Relaxed structures from a DFT study of the gas-phase oxidative addition RuH2(PF3)3 + SiH2Cl2 → RuH2(SiH2Cl)Cl(PF3)3

They can include metastable forms and fragments. Learned potentials proposed many of the starting structures.

A free molecule (2 Cl, 9 F, 4 H, 3 P, 1 Ru and 1 Si atoms, singlet), relaxed in ωB97X-D3(BJ):
20
pbc="F F F"
Ru -0.039 -0.176 0.098
Cl -0.282 -2.306 1.174
F -0.368 2.927 -0.693
P 0.424 1.626 -1.023
F 1.862 2.198 -0.942
F 0.236 1.619 -2.56
F -3.008 -1.344 -0.552
P -2.259 -0.039 -0.191
F -2.786 0.877 -1.336
F -3.178 0.465 0.958
F 0.408 2.25 2.301
P 0.13 0.724 2.152
F -1.068 0.595 3.131
F 1.256 0.18 3.065
H -0.149 -0.949 -1.342
H 1.581 -0.364 0.278
Si 1.457 -1.882 -0.823
H 2.456 -2.406 0.126
H 0.749 -2.997 -1.475
Cl 2.579 -0.998 -2.345

The reactants' complex (2 Cl, 9 F, 4 H, 3 P, 1 Ru and 1 Si atoms, singlet), relaxed in ωB97X-D3(BJ):
20
pbc="F F F"
Ru -0.011 -0.208 0.205
F -3.001 0 -1.132
P -2.141 0.476 0.077
F -2.423 2.004 -0.019
F -3.13 0.125 1.223
F 0.696 -3.286 -0.561
P -0.358 -2.173 -0.778
F -0.531 -2.282 -2.317
F -1.632 -2.957 -0.347
F 0.985 2.692 1.439
P 0.504 1.25 1.777
F 1.633 0.856 2.764
F -0.608 1.616 2.804
H -0.361 -1.08 1.541
H 1.457 -0.843 0.474
Cl 1.633 2.395 -2.175
Si 1.817 0.638 -1.093
H 0.044 0.587 -1.255
H 2.947 0.97 -0.206
Cl 2.482 -0.782 -2.421
